DFT results

P substituting for Si at the (111) twin boundary in MnP-type NiSi, one solute atom per 1.14 nm²
functional: DFT (r2SCAN)
remark: not checked against measurements; the cut leaves faces that lie above the crystal's plain ones
change in Griffith work of interfacial separation per solute atom (Rice-Wang, negative if embrittling), solute at the energetically preferred site on either fracture surface: -0.39 eV
W_sep(segregated) − W_sep(clean), solute at the lowest-energy site on either fracture surface: -0.05 J/m²
ΔE_seg,surf vs substitutional site in bulk NiSi, most stable site on either fracture surface, negative if bound: -0.79 eV